Simulation summary

SmPt4In (space group F-43m), (110) surface, ending in half a plane of Pt over SmPt2In by r²SCAN => outer atoms move out from slab middle (Pt) -0.15 Å